Computed values

When zinc blende beryllium sulphide (ε_[110] = -2%, uniaxial) is calculated with r²SCAN+D3(BJ), the calculated E_g^dir is 5.943 eV. We ran LAK on TiHfNiAu in P4mm and found that its calculated E_g is 0.00 eV. We ran r²SCAN+D3(BJ) on Mo2ReSSe5 in Cm and found that its calculated E_g is 0.00 eV. When CsYRuH6 in F-43m is calculated with PBE0, the frequency of the lowest Γ-point optical mode (negative values denote imaginary frequencies) is -171.2 cm-1. When ordered NaBeAs0.25P0.75 in I4mm (at a pressure of 6 GPa) is calculated with DFT (PBEsol), the low-frequency dielectric constant is 11.4. When LiICl2 in P63/mmc is calculated with r²SCAN+D4 (remark: doubtful), the average electronic part of the relative permittivity is 3.664 and the mean long-wavelength refractive index is 1.914. When CdHg2S3 in P1 is calculated with HSE06+D3(BJ), the calculated E_g is 1.75 eV. We ran SCAN on K2CdGeS4 in I-4 and found that its mean atomic volume is 26.7 Å^3/atom. We ran DFT (LDA) on MoRh2Zn in I4/mmm and found that its density of states within about 0.2 eV of the Fermi energy is 0.718 states/eV per atom and its mean carrier speed at the Fermi energy is 3.162 10⁵ m/s. When Hf2SnN MAX phase in P63/mmc is calculated with TM, the mean atomic volume is 16.3 Å^3/atom. When InMgF3 in Pm-3m is calculated with TASK, the orientationally averaged effective hole mass (harmonic average) is 1.581 m_e. When Cd4MgBeS2Se4 in Cm is calculated with r²SCAN+rVV10, the m_e* is 0.15 m_e. We ran DFT (PBEsol) on ordered Cs0.75Rb1.25Te in Pm and found that its calculated E_g is 1.71 eV. We ran GW (G0W0@r²SCAN) on GaBP2 in R3m ((0001) biaxial strain, ε = +3%) and found that its calculated E_g is 1.61 eV. When Cu3InC in Pm-3m is calculated with DFT (r2SCAN), the formation energy per atom is 0.40 eV atom⁻¹. When Zr6Ta3Ir2Rh in Cmmm (+2.25% biaxial strain in the (100) plane, other dimensions held) is calculated with DFT (r2SCAN), the frequency of the lowest Γ-point optical mode (negative values denote imaginary frequencies) is -40.97 cm-1.